Calculated properties

ZnGaAlS2O2 [C2], -2% biaxial strain in the (001) plane by MACE-MPA-0 (machine-learned potential) -> strain energy per atom 7.056 meV per atom, mean in-plane stress (negative in compression) -3.499 GPa
wurtzite AlP, +2% biaxial strain in the (0001) plane by PET-OMat-S (machine-learned potential) -> strain energy per atom 9.570 meV per atom, mean in-plane stress (negative in compression) 3.546 GPa
Cd3Hg2S4Se [R3m], +3% biaxial strain in the (0001) plane by r2SCAN meta-GGA -> strain energy per atom 13.02 meV per atom, mean in-plane stress (negative in compression) 2.602 GPa
BaLu4O8Pb [Amm2], +1.5% biaxial strain in the (001) plane by r2SCAN meta-GGA -> strain energy per atom 4.521 meV per atom, mean in-plane stress (negative in compression) 3.220 GPa
delafossite AgAlO2 [R-3m], +2.4% biaxial strain in the (10-10) plane by r2SCAN+D4 -> strain energy per atom 16.42 meV per atom, mean in-plane stress (negative in compression) 9.543 GPa
As3Ga2In2Sb [P3m1], +0.5% biaxial strain in the (0001) plane by PET-OMat-S (machine-learned potential) -> strain energy per atom 0.409 meV per atom, mean in-plane stress (negative in compression) 0.461 GPa
fluorite O2Th, -0.75% uniaxial strain along [111] by PET-MAD-S 1.6+D3(BJ) (machine-learned potential) -> strain energy per atom 0.361 meV per atom, longitudinal stress in uniaxial tension (+) or compression (−) -1.157 GPa
B2 AlPd, +2.4% biaxial strain in the (001) plane by EAM (force field) -> strain energy per atom -12.14 meV per atom, mean in-plane stress (negative in compression) -3.705 GPa